isolated slab with 6 metal-atom layers built from bulk ferroelectric Pca21 Hf0.5Zr0.5O2 in the (001) orientation, polar axis c, Hf and Zr in alternate planes, with 2 × (O added as a peroxide) on each face per 26 Å² cell, faces named by its polarization as cut by r2SCAN+rVV10 (remark: not checked against measurements; the film left that phase as it relaxed, and what it became depends on the search) -> excess stress per surface in the direction of the 5.04 Å cell edge (positive values tensile) -2.04 N/m, surface excess stress per side of the slab, at right angles to the 5.04 Å cell axis (negative if compressive) 2.80 N/m, absolute excess shear stress per surface along the 5.04 Å lattice vector 2.38 N/m